Simulation summary

Crystal, System, Functional, Remark, "Segregation energy at the most stable site, relative to a substitutional site in bulk Cu (negative = favorable segregation) [eV]"
Co at the Σ5 (001) twist grain boundary in fcc Cu, one solute atom per 0.64 nm², GGA-PBEsol, the same calculation in r2SCAN missed its lab check, 0.17